DFT results

formula, symmetry, theory, Reuss bulk modulus at 300 K by r2SCAN+U [GPa], experiment
Ni2GeO4, Fd-3m, "r2SCAN+U, Reuss's bound at 300 K", 200.2, bulk modulus = 203 GPa